Calculated properties

Calculations on tetragonal K$_2$NaGeOF$_5$ in I4mm with HSE06 yield a theoretical E$_g$ (direct) of 5.346 eV.

Calculations on tetragonal Fe$_9$Co$_2$Mn in P4/mmm with PBEsol+DMFT yield a theoretical band-gap energy of 0.00 eV.

With r2SCAN+rVV10, we obtain for monoclinic HfSnSe$_2$Te$_2$ in C2/m a DOS within ~0.2 eV of E$_F$ of 0.405 states/eV per atom.

With OFR2, we obtain for cubic dichromium phosphide in Fm-3m a net magnetic moment μ of 1.25 μB per atom.

Calculations on tetragonal Co$_2$Ag$_3$Al$_3$ in P4/mmm (at a pressure of 10 GPa) with HSEsol yield a DOS within ~0.2 eV of E$_F$ of 0.257 states/eV per atom, a spin polarization near the Fermi level of -13.82 % and a maximum atom-resolved spin moment of 1.457 μB.

With DD-RSH-CAM, we obtain for orthorhombic ordered Ga$_{0.25}$Al$_{0.75}$P in Pmm2 ((100)-plane biaxial strain: +0.75%) a theoretical band-gap energy of 2.28 eV.

With r2SCAN, we obtain for 8H-carborundum ((11-20)-plane biaxial strain: -2.4%) a directional harmonic mean hole mass ⟨1/m$_h$*⟩⁻¹ of 0.569 m_e, an elastic strain energy of 22.15 meV per atom and a ⟨σ$_∥$⟩ (tension positive) of -14.62 GPa. Measurements on unstrained SiC (phase not stated) find a hole mass of 1 m_e (mean value).

Calculations on perovskite LaNiO$_3$ in R-3c ((0001)-plane biaxial strain: +3%) with PBEsol+DMFT yield a largest persistent d-electron local moment in the paramagnet of 0.598 μB, a largest unscreened (instantaneous) d-shell local moment of 1.370 μB and a mass enhancement factor of 2.794.

With MACE-MPA-0 (machine-learned potential), we obtain for CaAuLi3 in I4mm an elastic tensor component C$_{44}$ of 10.13 GPa, a Poisson's ratio ν$_H$ in the Hill approximation of 0.296, a longitudinal sound velocity v$_l$ (polycrystalline) of 3.029 km/s, a transverse sound velocity v$_t$ of the polycrystalline aggregate of 1.629 km/s and a Θ$_D$ (elastic) of 190.5 K.

Calculations on trigonal Ca$_3$Sc$_2$HfO$_9$ in P-3m1 with rMS-RPBEl yield a DOS within ~0.4 eV of E$_F$ of 0.705 states/eV per atom.

With PBEsol+DMFT, we obtain for orthorhombic PdCo$_2$PtGe$_2$ in Amm2 (at a pressure of 3 GPa) a largest persistent d-electron local moment in the paramagnet of 0.711 μB, a largest unscreened (instantaneous) d-shell local moment of 1.526 μB and a mass enhancement factor of 2.311.

With PBEsol+DMFT, we obtain for Hf2Re3Fe in R-3m a largest persistent d-electron local moment in the paramagnet of 1.418 μB, a largest unscreened (instantaneous) d-shell local moment of 2.166 μB and a mass enhancement factor of 1.991.

With BEEF-vdW, we obtain for Ba2GeO4 in I4/mmm a theoretical band-gap energy of 2.20 eV.

With PBEsol, we obtain for rhombohedral BaGa$_2$B$_2$O$_7$ in R32 (remark: without LO-TO splitting) a highest Γ-point phonon frequency of 1240 1/cm.

With r2SCAN, we obtain for tetragonal dimolybdenum boride ((001)-plane biaxial strain: -0.5%) a strain perpendicular to the (001) plane of 0.438 %.

Calculations on triclinic ordered PdSi$_{2.5}$Ge$_{0.5}$P$_2$ in P1 with HSE06 yield a theoretical E$_g$ (direct) of 1.253 eV.